Crystal & System & Theory & Force pulling the Ge back (at 115.92 fs) [eV/Å] & Force pulling the Ge back (at 147.72 fs) [eV/Å] & Force pulling the Ge back (at 179.51 fs) [eV/Å] \\
\hline
bare Si$_{0.5}$Ge$_{0.5}$(100)-p(2×2) with asymmetric dimers & recoil ejection of Ge from the surface, 1.22 nm² slab at 0 K, Ge launched at 8.459 eV along the outward normal from 0.05 Å below the top atom, 3 bonds to substrate Si, single run & r²SCAN molecular dynamics & 0.93 & 0.50 & 0.20 \\